Simulation summary

According to DFT (r2SCAN), Ba<sub>5</sub>Au<sub>5</sub>Zn<sub>2</sub> (C2/m, no. 12) has a formation enthalpy of -0.65 eV atom⁻¹. According to DFT (r2SCAN), CaPd<sub>3</sub>Zn<sub>2</sub> (P6/mmm, no. 191) has a formation enthalpy of -0.66 eV atom⁻¹. According to DFT (r2SCAN), KBe2AsH2 (Cmcm) has a formation enthalpy of -0.40 eV atom⁻¹. According to DFT (r2SCAN), Ni<sub>2</sub>Pd<sub>6</sub>Zn (Fmmm, no. 69) has a formation enthalpy of -0.15 eV atom⁻¹. At the r2SCAN+U level, MnSnMoO<sub>6</sub> (P4<sub>2</sub>nm, no. 102) shows a formation enthalpy of -1.97 eV atom⁻¹. According to r2SCAN+U+rVV10, MnSn<sub>2</sub>I<sub>6</sub> (P-31m, no. 162) has a formation enthalpy of -0.62 eV atom⁻¹. At the r2SCAN+rVV10 level, C<sub>14</sub>H<sub>6</sub>CrO<sub>6</sub>S (P-1, no. 2) shows a formation enthalpy of -0.33 eV atom⁻¹. According to r2SCAN+rVV10, PbYInBr<sub>6</sub> (P-31c, no. 163) has a formation enthalpy of -1.44 eV atom⁻¹.